We ran HISS on ZrGe$_{4}$SiN$_{8}$ (R3m, no. 160) and found that its calculated band gap E$_{g}$ is 3.42 eV.

We ran M08-HX on BaSr2Al2MoO9 (P-3m1) and found that its calculated band gap E$_{g}$ is 5.57 eV.

We ran GLLB-SC on ordered Ga$_{0.5}$Al$_{0.5}$Sb (P3m1, no. 156) ([0001] axis strained uniaxially by +2%) and found that its calculated band gap E$_{g}$ is 0.46 eV.

When Mo$_{4}$Cr (R$\bar{3}$m, no. 166) is calculated with HISS, the calculated band gap E$_{g}$ is 0.00 eV.

When CuNi$_{2}$Zr (I4/mmm, no. 139) is calculated with PBEsol, the calculated band gap E$_{g}$ is 0.00 eV.

When CdHgZn2S4 (P-42m) (+5.4% shear strain between [110] and [001]) is calculated with TASK, the calculated band gap E$_{g}$ is 2.15 eV.

When RhPtSi (F$\bar{4}$3m, no. 216) is calculated with TM, the calculated band gap E$_{g}$ is 0.00 eV.

When NbGaO$_{4}$ (Pnc2, no. 30) is calculated with HISS, the calculated band gap E$_{g}$ is 5.65 eV.